Relaxed structures from a DFT study of interstitial C near the interface of SiO2 on 4H-SiC(1-100)

They can include metastable forms and reference structures, such as a clean host or a free molecule. Learned potentials proposed many of the starting structures, and made any amorphous part.

A periodic cell (C81H4O69Si112, charge +1, net moment 1 μB), relaxed in r2SCAN:
266
Lattice="12.3112 0 0 0 10.0772 0 -0.1149 0.7693 25.09" pbc="T T T"
Si 7.612 5.17 0.148
Si 4.508 5.283 0.129
C 7.743 7.081 0.139
C 4.553 7.199 0.065
C 1.466 7.189 0.21
H 3.013 10.042 0.157
Si 10.742 5.143 0.329
Si 1.465 5.297 0.292
C 10.735 7.035 0.338
Si 6.107 7.783 0.919
C 6.06 4.579 1.013
Si 6.077 2.701 1.101
Si 3.012 2.789 1.108
C 9.141 4.547 1.108
Si 3.033 7.769 1.087
Si 9.205 7.767 1.133
C 6.144 9.666 1.11
Si 9.176 2.704 1.204
Si 12.284 2.657 1.151
C 12.29 4.543 1.168
C 3.024 4.684 1.166
Si 12.265 7.766 1.167
C 3.025 9.637 1.18
C 12.218 9.645 1.183
C 9.18 9.661 1.152
Si 1.484 0.201 2.03
Si 4.578 0.211 1.991
Si 7.645 0.21 2.034
C 1.516 2.094 2.027
C 4.542 2.11 1.99
C 7.617 2.092 2.037
Si 10.709 0.193 2.081
C 10.728 2.089 2.068
C 6.064 7.125 2.672
Si 6.092 5.22 2.82
Si 9.174 5.205 2.891
Si 12.274 5.207 2.939
Si 3.033 5.256 2.928
C 3.029 7.144 2.892
C 9.193 7.11 2.902
C 12.261 7.109 2.94
Si 7.573 7.797 3.491
Si 4.581 7.76 3.727
Si 1.505 2.713 3.811
Si 4.564 2.713 3.784
Si 7.644 2.679 3.805
Si 10.732 2.707 3.832
C 1.504 4.604 3.837
C 4.584 4.612 3.79
C 7.639 4.567 3.764
C 10.718 4.603 3.815
Si 10.724 7.744 3.836
Si 1.497 7.755 3.811
C 1.49 9.642 3.817
C 4.584 9.643 3.784
C 7.652 9.634 3.809
C 10.726 9.624 3.849
Si 3.04 0.191 4.691
Si 6.108 0.181 4.688
Si 9.201 0.168 4.73
Si 12.275 0.193 4.724
C 3.04 2.087 4.697
C 6.105 2.073 4.689
C 9.189 2.069 4.718
C 12.274 2.091 4.715
C 7.263 6.936 5.053
Si 7.607 5.082 5.584
Si 1.504 5.229 5.614
Si 4.581 5.218 5.573
Si 10.736 5.227 5.601
C 1.515 7.125 5.602
C 4.581 7.125 5.553
C 10.761 7.126 5.63
C 7.896 7.042 6.18
Si -0.029 2.72 6.492
Si 3.041 2.709 6.474
Si 6.112 2.678 6.47
Si 9.214 2.693 6.501
C 3.052 4.601 6.496
C 6.09 4.561 6.484
C 9.205 4.593 6.488
C 12.269 4.608 6.506
Si 0 7.753 6.522
Si 3.041 7.753 6.488
C -0.021 9.642 6.508
C 3.05 9.637 6.479
C 6.144 9.627 6.479
C 9.241 9.668 6.535
Si 5.997 7.782 6.572
Si 9.424 7.831 6.719
C 4.583 2.071 7.34
C 1.501 2.09 7.37
C 7.664 2.079 7.366
C 10.762 2.11 7.417
Si 1.516 10.275 7.391
Si 4.582 10.265 7.372
Si 7.684 10.267 7.4
Si 10.786 10.302 7.433
Si -0.034 5.234 8.302
Si 3.064 5.227 8.291
Si 6.131 5.214 8.254
Si 9.233 5.241 8.296
C -0.011 7.13 8.313
C 3.079 7.125 8.276
C 6.151 7.116 8.291
C 9.307 7.138 8.419
Si 1.501 2.708 9.148
Si 4.602 2.707 9.101
Si 7.676 2.714 9.143
C 7.671 4.608 9.112
C 4.609 9.622 9.138
Si 10.769 2.727 9.216
C 1.506 4.597 9.165
C 4.617 4.597 9.181
C 10.748 4.614 9.237
Si 4.618 7.741 9.188
Si 1.537 7.753 9.179
Si 7.711 7.759 9.207
C 1.519 9.64 9.171
C 7.696 9.639 9.167
C 10.785 9.655 9.21
Si 10.802 7.764 9.293
C 3.064 2.055 9.933
C 6.122 2.077 9.975
C 9.21 2.089 10.041
Si 3.073 10.237 10.035
Si 6.142 10.271 10.02
C 0.004 2.111 10.133
Si 0.003 10.288 10.119
Si 9.237 10.284 10.078
Si 1.503 5.243 10.942
Si 7.663 5.241 10.873
Si 4.662 5.222 11.006
C 1.542 7.135 10.953
C 4.679 7.117 10.957
C 7.699 7.139 10.975
Si 10.744 5.267 11.059
C 10.756 7.16 11.075
Si 3.053 2.706 11.636
Si 6.082 2.681 11.736
Si 9.227 2.693 11.821
C 3.051 4.593 11.765
C 9.139 4.57 11.798
Si 3.126 7.703 11.808
C 3.091 9.575 11.816
C 6.154 9.68 11.783
C 6.222 4.554 11.876
Si 0.011 7.776 11.869
Si 6.188 7.807 11.863
Si 9.198 7.824 11.922
C 0.004 9.639 11.909
C 9.238 9.701 11.863
Si 0.006 2.766 11.959
C -0.019 4.66 11.955
C 4.533 2.092 12.608
C 1.632 2.058 12.674
C 7.62 2.121 12.652
C 10.752 2.097 12.739
Si 1.587 10.234 12.718
Si 4.608 10.281 12.678
Si 7.663 10.333 12.702
Si 10.78 10.302 12.819
O 8.709 4.952 13.166
O 3.298 6.925 13.255
O 0.005 7.118 13.367
Si 3.013 5.331 13.482
O 6.386 7.497 13.486
O 8.98 7.567 13.546
Si 7.168 4.454 13.552
Si 0.114 5.512 13.652
H 10.68 2.487 13.765
O 7.32 2.839 13.903
O 2.147 2.527 13.972
H 4.642 9.82 14.08
Si 3.792 2.772 14.151
O 1.591 5.226 14.23
O 1.733 9.727 14.244
O 7.615 9.721 14.214
O 4.04 4.399 14.338
Si 7.656 8.091 14.37
O 10.831 9.825 14.381
O 11.385 5.094 14.806
O 6.669 5.126 14.895
O 4.23 2.066 15.507
O 2.796 7.745 15.741
Si 1.762 9.001 15.687
Si 11.187 9.402 15.913
O 7.64 7.8 15.955
O 0.238 8.518 15.978
O 11.013 3.093 16.443
Si 11.326 4.681 16.372
Si 6.109 5.165 16.412
O 5.071 6.41 16.457
O 9.951 8.655 16.6
O 11.498 0.609 16.821
Si 3.985 7.527 16.836
O 2.279 10.099 16.773
Si 4.203 2.832 16.938
O 5.487 3.785 16.981
O 2.95 3.848 17.075
O 0.443 4.928 17.133
O 10.11 5.454 17.082
O 4.622 9.025 17.109
O 7.407 5.282 17.317
Si 8.506 8.344 17.256
Si 11.686 2.037 17.47
O 0.928 2.419 17.706
Si 3.587 10.147 17.744
Si 1.529 3.921 17.823
O 4.17 1.571 17.959
Si 8.803 5.537 18.034
O 7.769 9.638 17.95
O 3.234 7.096 18.212
O 8.688 7.147 18.369
O 11.017 2.167 18.928
O 8.918 4.365 19.167
O 3.184 9.583 19.212
O 1.81 4.327 19.359
Si 8.023 10.209 19.481
Si 3.338 7.999 19.556
O 9.601 9.8 19.586
O 7.89 1.786 19.766
O 4.835 7.755 20.108
Si 8.565 3.237 20.313
O 11.714 8.156 20.289
Si 11.276 2.157 20.527
O 2.106 7.578 20.489
O 7.026 9.317 20.459
Si 10.692 9.369 20.694
Si 1.196 4.333 20.851
O 0.192 3.078 21.012
O 0.378 5.729 21.041
Si 0.61 7.334 21.04
Si 6.119 8.066 21.034
O 11.552 10.71 21.018
O 9.897 2.766 21.115
O 6.948 6.68 21.224
O 7.774 4.165 21.426
O 2.425 4.133 21.925
O 9.701 8.956 21.898
Si 7.805 5.636 22.133
O 9.254 6.401 22.331
O 0.58 7.898 22.546
O 5.473 8.352 22.487
Si 9.394 7.877 23.02
O 2.89 8.993 23.05
Si 2.722 4.494 23.467
Si 4.427 8.943 23.538
Si 1.37 8.799 23.605
O 4.078 5.398 23.726
O 7.307 5.462 23.684
O 0.744 10.314 23.671
O 4.933 10.506 23.695
O 7.625 0.91 23.83
O 8.014 8.243 23.85
O 10.477 0.873 23.868
O 1.442 5.416 23.89
H 10.691 5.481 24.014
O 10.662 8.122 24.015
Si 11.963 1.046 24.548
Si 6.141 1.133 24.504
Si 9.052 1.216 24.565
O 2.835 3.256 24.558
O 5.934 2.741 24.711
O -0.114 2.664 24.763
O 9.068 2.836 24.794

A periodic cell (C81H4O69Si112, charge +1, net moment 1 μB), relaxed in r2SCAN:
266
Lattice="12.3112 0 0 0 10.0772 0 -0.1149 0.7693 25.09" pbc="T T T"
Si 4.513 5.29 0.147
C 4.586 7.202 0.127
Si 7.61 5.175 0.161
C 7.747 7.079 0.178
C 1.478 7.187 0.214
H 2.997 10.036 0.151
Si 10.742 5.148 0.325
Si 1.47 5.298 0.288
C 10.731 7.041 0.35
C 6.06 4.591 1.031
Si 6.143 7.783 1.013
Si 6.07 2.708 1.097
Si 12.286 2.656 1.133
Si 3.01 2.793 1.105
C 9.143 4.548 1.107
Si 3.041 7.771 1.103
C 6.12 9.667 1.086
C 9.169 9.662 1.137
Si 9.169 2.705 1.192
C 12.292 4.541 1.155
C 3.022 4.686 1.168
Si 9.201 7.765 1.166
Si 12.274 7.763 1.156
C 3.015 9.639 1.176
C 12.218 9.641 1.169
Si 1.476 0.201 2.025
Si 4.565 0.217 1.983
Si 7.608 0.201 1.988
C 1.511 2.093 2.02
C 4.535 2.115 1.986
C 7.607 2.099 2.028
C 10.729 2.079 2.044
Si 10.708 0.185 2.052
Si 6.092 5.235 2.847
C 6.136 7.131 2.829
Si 9.175 5.217 2.887
Si 12.282 5.207 2.923
Si 3.035 5.262 2.928
C 9.203 7.114 2.924
C 12.283 7.11 2.921
C 3.045 7.15 2.901
C 7.579 9.63 3.722
Si 1.5 2.713 3.803
Si 4.552 2.726 3.778
Si 7.615 2.741 3.783
Si 10.741 2.715 3.794
C 1.503 4.602 3.83
C 4.575 4.616 3.791
C 7.63 4.618 3.777
C 10.727 4.584 3.783
Si 7.658 7.742 3.772
Si 10.743 7.719 3.81
Si 1.508 7.752 3.809
Si 4.594 7.769 3.759
C 1.471 9.642 3.814
C 10.696 9.622 3.844
C 4.564 9.657 3.774
Si 9.093 0.271 4.468
Si 3.025 0.196 4.682
Si 6.083 0.212 4.667
Si 12.255 0.194 4.721
C 3.03 2.092 4.693
C 6.098 2.106 4.681
C 9.176 2.131 4.66
C 12.262 2.086 4.706
Si 1.513 5.223 5.606
Si 7.658 5.224 5.566
Si 10.774 5.161 5.566
Si 4.585 5.253 5.565
C 10.829 7.027 5.561
C 1.534 7.117 5.597
C 4.617 7.147 5.556
C 7.706 7.139 5.58
C 8.769 10.014 6.221
Si 6.086 2.759 6.448
Si 3.034 2.72 6.467
Si 9.191 2.678 6.487
Si 12.28 2.693 6.488
C -0.027 4.573 6.504
C 3.058 4.608 6.49
C 6.113 4.632 6.454
C 9.217 4.583 6.478
Si 9.316 7.478 6.491
Si 0.007 7.719 6.5
Si 3.075 7.747 6.475
Si 6.152 7.764 6.47
C 0.025 9.619 6.502
C 3.047 9.636 6.468
C 6.078 9.657 6.458
C 9.679 9.25 6.78
C 4.575 2.097 7.33
Si 7.469 0.355 7.428
C 1.499 2.079 7.368
C 10.747 2.054 7.417
C 7.603 2.192 7.388
Si 1.547 10.267 7.39
Si 4.555 10.278 7.355
Si 10.966 10.266 7.587
Si 6.128 5.245 8.236
C 6.159 7.138 8.238
Si -0.035 5.22 8.29
Si 3.063 5.233 8.283
Si 9.222 5.189 8.292
C -0.021 7.118 8.293
C 3.076 7.129 8.267
C 9.239 7.076 8.309
Si 1.499 2.705 9.145
Si 4.595 2.721 9.092
C 7.655 4.62 9.12
Si 4.634 7.746 9.146
Si 7.69 7.76 9.144
C 4.609 9.632 9.124
C 7.702 9.662 9.121
Si 10.763 2.714 9.217
Si 7.652 2.753 9.165
C 1.503 4.595 9.158
C 4.618 4.609 9.169
C 10.747 4.598 9.229
Si 1.534 7.748 9.168
Si 10.765 7.734 9.228
C 1.524 9.637 9.176
C 10.825 9.631 9.305
C 3.063 2.058 9.931
C 6.109 2.085 9.979
C 9.197 2.097 10.037
Si 3.08 10.238 10.034
Si 6.136 10.28 10.016
C 0.002 2.102 10.136
Si 9.235 10.295 10.075
Si 0.033 10.278 10.173
Si 1.499 5.243 10.934
Si 7.657 5.261 10.867
C 1.535 7.135 10.945
C 4.68 7.127 10.931
C 7.698 7.16 10.935
Si 4.659 5.233 10.992
Si 10.736 5.26 11.05
C 10.734 7.151 11.025
Si 3.05 2.71 11.634
Si 6.073 2.691 11.739
Si 9.219 2.698 11.821
C 3.049 4.598 11.758
C 9.13 4.574 11.793
Si 3.129 7.707 11.791
Si -0.005 7.77 11.845
Si 6.188 7.814 11.839
C 3.093 9.578 11.816
C 6.155 9.686 11.772
C 6.218 4.566 11.871
C -0.026 4.657 11.947
Si 9.19 7.83 11.893
C 0.015 9.631 11.945
C 9.232 9.707 11.856
Si 0.002 2.765 11.958
C 4.527 2.099 12.612
C 7.612 2.126 12.65
C 1.628 2.059 12.675
C 10.746 2.098 12.738
Si 1.598 10.232 12.738
Si 4.611 10.286 12.675
Si 7.66 10.337 12.698
Si 10.776 10.302 12.825
O 8.704 4.956 13.163
O 3.304 6.933 13.241
O -0.047 7.108 13.341
Si 7.16 4.463 13.546
Si 3.009 5.342 13.472
O 6.395 7.496 13.461
O 8.982 7.568 13.519
Si 0.099 5.509 13.642
H 10.676 2.49 13.763
O 7.312 2.847 13.9
O 2.137 2.542 13.97
H 4.66 9.822 14.075
Si 3.782 2.781 14.153
O 1.582 5.252 14.214
O 7.612 9.719 14.205
O 4.027 4.409 14.338
O 1.767 9.739 14.264
Si 7.661 8.088 14.353
O 10.817 9.831 14.389
O 11.383 5.082 14.806
O 6.653 5.136 14.884
O 4.217 2.07 15.508
Si 1.77 8.998 15.7
O 2.804 7.741 15.752
O 7.65 7.799 15.94
Si 11.188 9.401 15.917
O 0.241 8.516 15.964
O 11.018 3.087 16.449
Si 11.331 4.675 16.375
Si 6.112 5.163 16.409
O 5.08 6.412 16.476
O 9.954 8.655 16.609
O 11.512 0.603 16.826
O 2.277 10.089 16.797
Si 4.204 2.834 16.942
Si 3.991 7.528 16.851
O 5.492 3.782 16.975
O 2.957 3.854 17.088
O 0.451 4.926 17.128
O 10.123 5.45 17.094
O 4.627 9.027 17.12
O 7.425 5.266 17.294
Si 8.504 8.341 17.253
Si 11.695 2.032 17.476
O 0.936 2.419 17.71
Si 1.533 3.923 17.829
Si 3.592 10.147 17.759
O 4.175 1.572 17.962
Si 8.806 5.53 18.034
O 7.764 9.631 17.953
O 3.239 7.101 18.226
O 8.68 7.14 18.363
O 11.026 2.159 18.934
O 8.908 4.362 19.171
O 3.194 9.589 19.229
O 1.803 4.332 19.366
Si 8.011 10.203 19.488
Si 3.328 8.002 19.573
O 9.588 9.795 19.597
O 7.884 1.783 19.775
O 4.812 7.749 20.15
Si 8.561 3.236 20.321
O 11.684 8.146 20.318
Si 11.277 2.152 20.534
O 2.078 7.588 20.482
O 7.008 9.312 20.462
Si 10.67 9.368 20.715
Si 1.195 4.332 20.86
O 0.197 3.071 21.021
O 11.541 10.705 21.029
O 9.898 2.766 21.115
O 0.37 5.724 21.053
Si 0.593 7.33 21.054
Si 6.112 8.059 21.053
O 6.944 6.671 21.222
O 7.778 4.165 21.439
O 2.433 4.141 21.925
O 9.669 8.973 21.917
Si 7.798 5.638 22.145
O 9.238 6.417 22.351
O 5.495 8.327 22.524
O 0.583 7.894 22.56
Si 9.37 7.893 23.044
O 2.915 8.949 23.079
Si 2.732 4.507 23.467
Si 1.386 8.789 23.613
Si 4.454 8.931 23.573
O 4.082 5.418 23.736
O 7.294 5.469 23.696
O 0.76 10.307 23.666
O 4.927 10.508 23.669
O 7.618 0.92 23.817
O 10.48 0.881 23.857
O 1.447 5.423 23.884
O 7.995 8.257 23.885
H 10.69 5.491 24.009
O 10.644 8.137 24.027
Si 11.969 1.043 24.532
Si 6.128 1.135 24.486
Si 9.049 1.216 24.551
O 2.841 3.265 24.554
O -0.102 2.66 24.746
O 5.922 2.744 24.708
O 9.063 2.836 24.783

A periodic cell (C81H4O69Si112, charge +1, net moment 1 μB), relaxed in r2SCAN:
266
Lattice="12.3112 0 0 0 10.0772 0 -0.1149 0.7693 25.09" pbc="T T T"
Si 7.619 5.142 0.139
Si 4.515 5.257 0.131
C 7.753 7.052 0.143
C 4.571 7.172 0.089
C 1.48 7.169 0.219
H 3.023 10.022 0.16
Si 10.757 5.116 0.311
Si 1.475 5.278 0.296
C 10.748 7.009 0.324
Si 6.126 7.752 0.946
C 6.068 4.548 1.005
Si 6.085 2.666 1.097
Si 3.019 2.772 1.108
C 9.154 4.513 1.082
Si 9.221 7.739 1.119
Si 3.046 7.751 1.1
C 6.149 9.631 1.12
Si 12.291 2.638 1.15
Si 9.184 2.669 1.191
C 12.297 4.524 1.167
C 3.032 4.667 1.17
Si 12.274 7.746 1.165
C 3.033 9.619 1.183
C 9.19 9.628 1.151
C 12.227 9.625 1.183
Si 1.491 0.186 2.031
Si 4.585 0.193 1.998
Si 7.653 0.156 2.042
C 7.627 2.031 2.017
C 1.523 2.079 2.027
C 4.548 2.092 1.991
Si 10.716 0.17 2.081
C 10.735 2.067 2.065
C 6.088 7.085 2.722
Si 6.098 5.175 2.813
Si 3.041 5.246 2.931
Si 9.184 5.168 2.863
Si 12.279 5.193 2.938
C 3.046 7.134 2.906
C 9.22 7.079 2.872
C 12.271 7.095 2.941
Si 7.612 7.724 3.53
C 7.642 4.474 3.692
Si 7.646 2.624 3.77
Si 1.51 2.706 3.81
Si 4.568 2.706 3.785
Si 10.736 2.691 3.828
C 1.51 4.597 3.836
C 4.588 4.604 3.793
C 10.72 4.587 3.812
Si 1.506 7.749 3.813
Si 10.729 7.726 3.832
Si 4.599 7.752 3.752
C 1.494 9.635 3.818
C 4.587 9.635 3.789
C 7.651 9.58 3.833
C 10.729 9.609 3.848
Si 3.041 0.19 4.694
Si 6.102 0.18 4.699
Si 9.205 0.154 4.732
Si 12.277 0.185 4.722
C 3.044 2.087 4.699
C 6.11 2.066 4.681
C 9.191 2.053 4.714
C 12.277 2.084 4.713
C 7.67 6.754 5.081
Si 7.696 4.975 5.477
Si 1.513 5.237 5.61
Si 4.612 5.241 5.572
Si 10.737 5.229 5.597
C 1.519 7.132 5.604
C 10.736 7.13 5.635
C 4.631 7.153 5.574
C 7.701 7.512 6.147
C 6.143 4.587 6.448
Si -0.026 2.725 6.488
Si 3.04 2.733 6.471
Si 6.12 2.692 6.462
Si 9.224 2.684 6.503
C 3.067 4.623 6.488
C 9.219 4.579 6.49
C 12.275 4.615 6.499
Si -0.009 7.755 6.518
Si 3.055 7.762 6.487
C -0.024 9.643 6.507
C 3.045 9.651 6.484
C 6.089 9.742 6.515
C 9.245 9.696 6.544
Si 5.984 7.912 6.633
Si 9.394 7.848 6.721
C 4.574 2.122 7.345
Si 4.55 0.248 7.388
Si 10.79 0.233 7.434
C 1.502 2.102 7.367
C 7.668 2.101 7.371
C 10.77 2.113 7.418
Si 1.51 10.283 7.388
Si 7.673 10.3 7.407
Si 6.137 5.235 8.235
Si -0.036 5.24 8.295
Si 3.064 5.241 8.287
Si 9.225 5.232 8.29
C -0.021 7.136 8.309
C 3.072 7.138 8.277
C 6.137 7.134 8.311
C 9.273 7.127 8.403
Si 1.497 2.718 9.145
Si 4.596 2.734 9.103
Si 7.671 2.729 9.145
C 7.665 4.62 9.112
C 4.595 9.641 9.143
Si 10.767 2.733 9.215
C 1.503 4.608 9.16
C 4.621 4.619 9.172
C 10.744 4.62 9.23
Si 1.528 7.764 9.176
Si 4.604 7.754 9.197
Si 7.691 7.769 9.213
C 1.511 9.651 9.171
C 7.687 9.65 9.166
C 10.775 9.658 9.207
Si 10.786 7.766 9.277
C 3.059 2.069 9.933
C 6.116 2.092 9.974
C 9.206 2.099 10.04
Si 3.063 10.251 10.04
Si 6.131 10.285 10.022
C -0.001 2.119 10.132
Si -0.005 10.294 10.118
Si 9.229 10.293 10.077
Si 1.498 5.254 10.937
Si 7.657 5.253 10.871
Si 4.659 5.238 11.002
C 1.533 7.146 10.951
C 4.668 7.133 10.965
C 7.69 7.151 10.979
Si 10.736 5.274 11.052
C 10.742 7.167 11.062
Si 3.046 2.719 11.636
Si 6.076 2.693 11.736
Si 9.221 2.702 11.82
C 3.047 4.605 11.761
C 9.133 4.579 11.794
Si 3.114 7.716 11.812
C 3.08 9.587 11.82
C 6.146 9.693 11.785
C 6.217 4.566 11.874
C -0.027 4.668 11.949
Si -0.001 7.784 11.861
Si 6.179 7.82 11.867
Si 9.19 7.834 11.921
C -0.005 9.647 11.909
C 9.23 9.71 11.863
Si -0.001 2.775 11.957
C 4.526 2.105 12.608
C 1.624 2.069 12.674
C 7.614 2.131 12.65
C 10.746 2.106 12.739
Si 1.578 10.244 12.721
Si 4.6 10.294 12.68
Si 7.657 10.343 12.703
Si 10.773 10.309 12.819
O 8.705 4.963 13.163
O 3.284 6.937 13.258
O -0.016 7.124 13.359
Si 7.163 4.465 13.549
Si 3.005 5.343 13.479
O 6.38 7.509 13.49
O 8.976 7.577 13.545
Si 0.103 5.519 13.646
H 10.674 2.497 13.765
O 7.316 2.85 13.901
O 2.14 2.537 13.972
H 4.636 9.834 14.082
Si 3.785 2.783 14.151
O 1.58 5.236 14.222
O 1.724 9.737 14.247
O 7.611 9.731 14.215
O 4.03 4.411 14.338
Si 7.653 8.101 14.37
O 10.824 9.828 14.38
O 11.38 5.096 14.804
O 6.66 5.136 14.89
O 4.225 2.075 15.506
O 2.795 7.751 15.742
Si 1.758 9.005 15.688
Si 11.184 9.404 15.911
O 7.639 7.805 15.954
O 0.235 8.517 15.975
O 11.011 3.096 16.446
Si 11.325 4.684 16.371
Si 6.107 5.17 16.41
O 5.072 6.417 16.461
O 9.95 8.659 16.604
O 11.503 0.612 16.813
Si 3.984 7.534 16.837
O 2.274 10.102 16.776
Si 4.2 2.838 16.938
O 5.485 3.791 16.98
O 2.949 3.855 17.075
O 0.443 4.932 17.13
O 10.113 5.458 17.085
O 4.62 9.032 17.11
O 7.411 5.28 17.307
Si 8.505 8.343 17.257
Si 11.687 2.038 17.468
O 0.928 2.423 17.704
Si 3.583 10.152 17.746
Si 1.528 3.925 17.822
O 4.166 1.577 17.958
Si 8.803 5.535 18.032
O 7.764 9.634 17.953
O 3.234 7.102 18.212
O 8.685 7.145 18.369
O 11.018 2.155 18.927
O 8.915 4.359 19.161
O 3.183 9.587 19.214
O 1.809 4.328 19.359
Si 8.02 10.201 19.484
Si 3.334 8.003 19.558
O 9.598 9.792 19.588
O 7.888 1.779 19.765
O 4.828 7.757 20.118
Si 8.564 3.23 20.307
O 11.709 8.147 20.302
Si 11.275 2.149 20.526
O 2.099 7.579 20.484
O 7.022 9.31 20.463
Si 10.685 9.361 20.7
Si 1.196 4.325 20.852
O 0.194 3.069 21.009
O 0.379 5.721 21.046
Si 0.609 7.326 21.046
Si 6.119 8.055 21.036
O 11.546 10.703 21.023
O 9.897 2.762 21.11
O 6.949 6.666 21.209
O 7.768 4.153 21.418
O 2.426 4.12 21.924
O 9.689 8.947 21.899
Si 7.801 5.623 22.123
O 9.251 6.386 22.324
O 5.487 8.32 22.5
O 0.591 7.883 22.554
Si 9.392 7.86 23.017
O 2.907 8.956 23.065
Si 2.726 4.48 23.466
Si 1.385 8.777 23.614
Si 4.444 8.911 23.554
O 4.08 5.386 23.724
O 7.301 5.446 23.673
O 0.762 10.295 23.676
O 4.943 10.475 23.702
O 7.634 0.876 23.834
O 10.489 0.842 23.869
O 1.446 5.4 23.892
O 8.014 8.221 23.852
H 10.722 5.457 23.996
O 10.668 8.098 24.002
Si 11.975 1.024 24.548
Si 6.151 1.099 24.511
Si 9.062 1.184 24.565
O 2.842 3.242 24.557
O 5.936 2.706 24.709
O -0.106 2.643 24.762
O 9.082 2.804 24.781
